Crystal & Space group & Theory & Result \\
\hline
InPSeS3 & P1, triclinic & r²SCAN+rVV10 & stiffness matrix element C24 -2.5 GPa; stiffness matrix element C25 2.1 GPa; stiffness matrix element C26 -2.1 GPa; stiffness matrix element C34 -1.6 GPa; stiffness matrix element C35 2.2 GPa; stiffness matrix element C36 0.9 GPa \\
SrLa3Zn4 & P4/mmm & r2SCAN & orbital-resolved DOS at EF for Sr 4d (eV⁻¹ per Sr atom) 0.58; orbital-resolved DOS at EF for La 5d (eV⁻¹ per La atom) 1.10; orbital-resolved DOS at EF for La 4f (eV⁻¹ per La atom) 0.13; orbital-resolved DOS at EF for Zn 3d (eV⁻¹ per Zn atom) 0.012 \\
LiB13C2 & Imma, orthorhombic & r2SCAN & stiffness matrix element C11 505 GPa; stiffness matrix element C12 51.6 GPa; stiffness matrix element C13 104 GPa; stiffness matrix element C22 472 GPa; stiffness matrix element C23 48.1 GPa; stiffness matrix element C33 480 GPa \\
Ti5NbRh6 & Immm & r2SCAN & density of states at the Fermi energy 0.51 per eV per atom \\